First-principles data

We ran PBEsol on Sr2La2O5 (Cmce) and found that its θD^el is 366.2 K. We ran MACE-MPA-0 (machine-learned potential) on monoclinic Fe3Co6NiPd5 (Cm) and found that its θD^el is 387.1 K. When rhombohedral CuAg3Al3 (R3) is calculated with EAM (force field), the θD^el is 304.2 K. When Sn3Si2 (R3m) is calculated with PET-OMAD-S (machine-learned potential), the θD^el is 244.7 K. When orthorhombic TaRhZn2 (Cmm2) is calculated with r²SCAN, the θD^el is 329.5 K. When orthorhombic InAl2PSb2 (Imm2) is calculated with HSE06, the θD^el is 302.8 K. When orthorhombic LaAu3Al3 (Pmmn) is calculated with PBEsol, the θD^el is 237.2 K. When monoclinic LaYSi2O7 (C2) is calculated with PBEsol, the θD^el is 451.2 K. We ran PET-MAD-S 1.6 (machine-learned potential) on monoclinic FrNa2LiCu2P2 (C2/m) and found that its θD^el is 226.6 K. We ran PBEsol on Sn2HgBi2 (P-1) and found that its θD^el is 138.0 K. We ran PBEsol on monoclinic Ti2TaW2Mo4 (C2/m) and found that its θD^el is 374.0 K. When monoclinic calcium metaniobate (C2/m) is calculated with PBEsol, the θD^el is 469.2 K. We ran r²SCAN on orthorhombic HfTa2WSi2 (Fmm2) and found that its θD^el is 390.8 K. We ran PET-MAD-S 1.6 (machine-learned potential) on orthorhombic Hf5W (Cmmm) and found that its θD^el is 229.2 K. When trigonal HfTi3Zr4O4 (P3m1) is calculated with MACE-MPA-0 (machine-learned potential), the θD^el is 447.3 K. When orthorhombic TaNb2HfO8 (Pmmm) is calculated with SevenNet-0 (machine-learned potential), the θD^el is 395.6 K. When orthorhombic Zr4C2NO (Cmmm) is calculated with BEEF-vdW, the θD^el is 654.1 K. We ran PBEsol on monoclinic CoCu4Al5 (C2/m) and found that its θD^el is 509.9 K. We ran PET-OMAD-S (machine-learned potential) on monoclinic CdAl4SbP3Se (Pm) and found that its θD^el is 340.2 K. We ran r²SCAN on monoclinic Ti3MnO8 (Cm) and found that its θD^el is 641.1 K. When Ga2ScAl3N4P2 (Cm) is calculated with PET-OMAD-S (machine-learned potential), the θD^el is 505.7 K. When orthorhombic CaIrZn2 (Cmcm) is calculated with PET-OMat-S (machine-learned potential), the θD^el is 219.9 K. We ran r²SCAN on monoclinic SrYAu2Zn2 (C2/m) and found that its θD^el is 186.1 K. When monoclinic LaYSn2 (Pm) is calculated with MACE-MPA-0 (machine-learned potential), the θD^el is 224.0 K. When orthorhombic Ca3InN3 (Cmcm) is calculated with PBEsol, the θD^el is 442.1 K. We ran PBEsol on cubic NaBaSrO6At (F-43m) and found that its θD^el is 271.4 K. We ran PET-OMat-S+D3(BJ) (machine-learned potential) on BaScAgSe3 (P21/m) and found that its θD^el is 228.2 K. We ran EAM (force field) on monoclinic Fe3Pd4Ni2 (C2/m) and found that its θD^el is 306.2 K. We ran SevenNet-l3i5 (machine-learned potential) on rhombohedral SrLaBiZrO6 (R3) and found that its θD^el is 310.2 K. We ran MACE-MPA-0 (machine-learned potential) on cubic URe3O12 (Im-3m) and found that its θD^el is 452.6 K. We ran MACE-MPA-0 (machine-learned potential) on monoclinic Lu2Sc2InN5 (C2) and found that its θD^el is 581.0 K. When orthorhombic ScAuSnS4 (Imma) is calculated with PBEsol, the θD^el is 249.9 K.